Calculated properties

formula & space group & system & functional & remark & result \\
\hline
HfNb$_2$N$_3$ & P-3m1, No. 164 & - & DFT (PBE) & - & average DOS within approximately ±0.2 eV of the Fermi level 0.408 states/eV per atom \\
Ti$_4$WC$_5$ & R-3m, No. 166 & under biaxial strain of -0.8% in the (0001) plane & DFT (PBE) & - & average DOS within approximately ±0.2 eV of the Fermi level 0.234 states/eV per atom; E(ε) − E(0) 2.447 meV per atom; mean biaxial stress (tension positive) -4.758 GPa \\
HfAgGa2 & P4/mmm & - & DFT (PBEsol) & - & average DOS within approximately ±0.2 eV of the Fermi level 0.324 states/eV per atom; mean Fermi speed 7.118 10⁵ m/s \\
NiAg2In & P3m1 & at 2 GPa & DFT (PBEsol) & - & average DOS within approximately ±0.2 eV of the Fermi level 0.526 states/eV per atom; mean Fermi speed 5.506 10⁵ m/s \\
AlWMo & Imm2, No. 44 & at p = 8 GPa & SCAN & - & average DOS within approximately ±0.2 eV of the Fermi level 0.570 states/eV per atom; mean Fermi speed 5.343 10⁵ m/s \\
WMoN2 & P-3m1 & +1% biaxial strain in the (10-10) plane & DFT (PBE) & - & average DOS within approximately ±0.2 eV of the Fermi level 0.450 states/eV per atom; mean Fermi speed 7.249 10⁵ m/s \\
Al$_2$Mo & P-3m1, No. 164 & - & DFT (PBE) & - & average DOS within approximately ±0.2 eV of the Fermi level 0.565 states/eV per atom; mean Fermi speed 4.289 10⁵ m/s \\
Mn$_3$Co$_3$Sn$_2$ & P4mm, No. 99 & +2.25% uniaxial deformation along [100] & DFT (PBEsol) & not the ground state & average DOS within approximately ±0.2 eV of the Fermi level 1.124 states/eV per atom; spin polarization near the Fermi level -26.97 %; maximum local spin moment 2.690 μ_B; E(ε) − E(0) 2.381 meV per atom; uniaxial normal stress (compression negative) 2.537 GPa \\